DFT results

reaction Co(CO)(NO)(PH3)(g) + e⁻ → Co(CO)(NO)⁺(g) + PH3(g) + 2e⁻
functional: CCSD(T)//ωB97X-D3(BJ)
remark: not checked against measurements; some of this molecule's thresholds have a large triples correction
thermochemical threshold energy at 0 K: 8.86 eV

the gas-phase dissociative electron attachment e⁻ + Ti(NH2)(NMe2) → Ti(NH2) + NMe2⁻
functional: r2SCAN-D4//ωB97X-D3(BJ)
remark: not checked against measurements; a structure keeps a stray imaginary mode
thermochemical threshold energy at 0 K: 3.09 eV

the gas-phase dissociative ionization e⁻ + Rh(chd) → Rh + chd⁺ + 2 e⁻, chd: 1,3-cyclohexadiene
functional: CCSD(T)//ωB97X-D3(BJ)
remark: not checked against measurements; some of this molecule's thresholds have a large triples correction; a ground state's spin is unsure; an atom's spin-orbit lowering may be too small
thermochemical threshold energy at 0 K: 10.36 eV

Cl⁺ fragment ion production via e⁻ + RhCl(NH2) → Rh(NH2) + Cl⁺ + 2e⁻ in the gas phase
functional: B2GP-PLYP-D3(BJ)//ωB97X-D3(BJ)
remark: not checked against measurements; a ground state's spin is unsure
thermochemical threshold energy at 0 K: 16.31 eV

Br atom elimination from MgBr2 upon gas-phase electron capture to leave the MgBr⁻ anion
functional: B2GP-PLYP-D3(BJ)//ωB97X-D3(BJ)
remark: not checked against measurements
thermochemical threshold energy at 0 K: 2.48 eV

O⁺ fragment ion production via e⁻ + WO2H → W(O)H + O⁺ + 2e⁻ in the gas phase
functional: PBE0-D3(BJ)//ωB97X-D3(BJ)
remark: not checked against measurements
thermochemical threshold energy at 0 K: 21.00 eV

gas-phase dissociative ionization e⁻ + GeEtCl2 → GeEtCl + Cl⁺ + 2 e⁻
functional: ωB97M-V//ωB97X-D3(BJ)
remark: not checked against measurements
thermochemical threshold energy at 0 K: 15.63 eV

reaction C2H3Cl(g) + e⁻ → CHCl⁺(g) + CH2(g) + 2e⁻, parent molecule: chloroethylene
functional: r2SCAN-D4//ωB97X-D3(BJ)
thermochemical threshold energy at 0 K: 15.80 eV

dissociative ionization of gaseous RuBr(CO)4 by electron impact to give RuBr(CO)3 + CO⁺ + 2 e⁻
functional: r2SCAN-D4//ωB97X-D3(BJ)
remark: not checked against measurements
thermochemical threshold energy at 0 K: 15.16 eV

gas-phase dissociative ionization e⁻ + AsH2(OEt) → AsH2 + OEt⁺ (rearranged) + 2 e⁻
functional: ωB97M-V//ωB97X-D3(BJ)
remark: not checked against measurements
thermochemical threshold energy at 0 K: 9.04 eV

gas-phase dissociative electron attachment e⁻ + AsCl2(OtBu) → AsCl2 + OtBu⁻
functional: ωB97M-V//ωB97X-D3(BJ)
remark: not checked against measurements
thermochemical threshold energy at 0 K: 1.33 eV

dissociative ionization channel e⁻ + Mn(O2CH) → O2CH⁺ + Mn + 2e⁻ (gas phase, rearranged cation)
functional: PBE0-D3(BJ)//ωB97X-D3(BJ)
remark: not checked against measurements
thermochemical threshold energy at 0 K: 11.51 eV

gas-phase dissociative ionization e⁻ + Ti(NH2)2(NMe2)2 → Ti(NH2)2(NMe2) + NMe2⁺ + 2 e⁻
functional: B2GP-PLYP-D3(BJ)//ωB97X-D3(BJ)
remark: not checked against measurements; a ground state's spin is unsure; the ion is taken intact, though it has a lower isomer
thermochemical threshold energy at 0 K: 12.25 eV

gas-phase dissociative electron attachment e⁻ + OsMe → Os + CH3⁻
functional: ωB97M-V//ωB97X-D3(BJ)
remark: not checked against measurements
thermochemical threshold energy at 0 K: 2.37 eV

the gas-phase dissociative electron attachment e⁻ + TaI4 → TaI3 + I⁻
functional: CCSD(T)//ωB97X-D3(BJ)
remark: not checked against measurements; a ground state's spin is unsure
thermochemical threshold energy at 0 K: 0.11 eV

electron-induced ion-pair dissociation of gaseous Co(CO)(NO) into CO⁺ and Co(NO)⁻
functional: PBE0-D3(BJ)//ωB97X-D3(BJ)
remark: not checked against measurements
thermochemical threshold energy at 0 K: 14.58 eV

Br atom elimination from AsH2Br upon gas-phase electron capture to leave the AsH2⁻ anion
functional: B2GP-PLYP-D3(BJ)//ωB97X-D3(BJ)
remark: not checked against measurements
thermochemical threshold energy at 0 K: 1.43 eV

gas-phase dissociative electron attachment e⁻ + nOctSH → CH3CH2CH2CH2CH2CH2CH2CH2 + SH⁻, parent molecule: 1-octanethiol
functional: PBE0-D3(BJ)//ωB97X-D3(BJ)
remark: not checked against measurements
thermochemical threshold energy at 0 K: 0.91 eV

gas-phase dissociative ionization e⁻ + Nb(O)Me3 → NbMe3 + O⁺ + 2 e⁻
functional: CCSD(T)//ωB97X-D3(BJ)
remark: not checked against measurements; a large triples correction
thermochemical threshold energy at 0 K: 21.75 eV

dissociative ionization of gas-phase PHF2 by electron impact to give PF2⁺ + H + 2e⁻
functional: r2SCAN-D4//ωB97X-D3(BJ)
remark: not checked against measurements
thermochemical threshold energy at 0 K: 12.03 eV

Cl atom elimination from SiCl3(NCO) upon gas-phase electron capture to leave the SiCl2(NCO)⁻ anion
functional: B2GP-PLYP-D3(BJ)//ωB97X-D3(BJ)
remark: not checked against measurements
thermochemical threshold energy at 0 K: 1.84 eV

gas-phase dissociative electron attachment e⁻ + ZnMe(dmp) → ZnMe⁻ + dmp, dmp: 3-dimethylaminopropyl
functional: ωB97M-V//ωB97X-D3(BJ)
remark: not checked against measurements
thermochemical threshold energy at 0 K: 2.53 eV

polar dissociation of an isolated C2H5F molecule to C2H5⁺ and F⁻ by electron impact, parent molecule: fluoroethane
functional: CCSD(T)//ωB97X-D3(BJ)
remark: not checked against measurements
thermochemical threshold energy at 0 K: 9.54 eV

polar dissociation of an isolated PO2(OH) molecule to PO(OH)⁺ and O⁻ by electron impact
functional: B2GP-PLYP-D3(BJ)//ωB97X-D3(BJ)
remark: not checked against measurements
thermochemical threshold energy at 0 K: 14.44 eV